First-principles data

1. PdCu₄ in P4₂/m, +2.4% biaxial strain in the (001) plane, other dimensions held: v2-sregTM density of states N(E) averaged over approximately E_F ± 0.4 eV 0.325 states/eV per atom
2. NaAu₃TiTe₄ in P4̄3m: rMS-RPBEl directionally averaged hole effective mass (harmonic mean) 0.294 mₑ
3. Hg3STe2 in P3m1, on the lattice of Cd3STe2: PBEsol G_H 12.19 GPa, E_Hill 33.78 GPa, elastic stiffness c11 65.48 GPa, elastic stiffness c12 43.49 GPa, elastic stiffness c13 36.05 GPa, elastic stiffness c33 82.34 GPa
4. HfPtVS6 in P312: PBEsol+SOC magnetic moment 0.11 Bohr magnetons per atom
5. Fe₂CoNi₅ in Pmmm, +2.4% uniaxial strain along [001]: PET-OMat-S (machine-learned potential) volume 11.1 Å³/atom
6. MoBr₄ in C2/m, +1.6% uniaxial strain along [001], other dimensions held: r²SCAN+rVV10 mean distance to the closest neighbouring atom 2.507 angstrom, shortest Br–X distance (X in the first shell) 2.460 angstrom, maximum first-shell bond length around bromine 2.654 angstrom
7. Bi₆S₂Te₇ in C2/m, -3% biaxial strain in the (100) plane: rev-vdW-DF2 calculated band gap 0.45 eV
8. MoAl₈ in I4/mmm: HSE06 (remark: without LO-TO splitting) highest Γ-point phonon frequency 341 1/cm
9. Nb₄CrCuB₄ in P4/m: MACE-MPA-0 (machine-learned potential) elastic stiffness c44 186.2 GPa, Poisson's ratio ν_H in the Hill approximation 0.284, longitudinal acoustic velocity (polycrystalline average) 7.720 km s⁻¹, shear sound speed (polycrystalline) 4.240 km s⁻¹, Θ_D (elastic) 623.7 K
10. In₇PAs₄Sb₂ in R3m: LDA (remark: doubtful: it includes the strain energy of another functional's geometry) ΔH_f -0.16 eV per atom
11. TiCo3CuAl in Amm2: MACE-MPA-0 (machine-learned potential) bulk modulus 164 GPa
12. Hf₂RuPdP₂ in Pmm2: r²SCAN energy relative to the ordered I4̄2d structure 3.360 meV/atom